formula & case & functional & closest F···Mo contact, F of the molecule to Mo of the surface [Å] & z(Mo, precursor) − z(top heavy atom, undisturbed layer) [Å] & adsorbate net charge from Bader analysis [e] \\
\hline
clean Mo(110) & MoF6 adsorbed on a full inhibitor layer of 3-hexyne (bound by hexyne → C6H9* + ½ H2; 3.3 per nm²), less one molecule per cell,, supercell area of 1.54 nm² & r²SCAN+rVV10 & 2.06 & -0.4 & -1.68 \\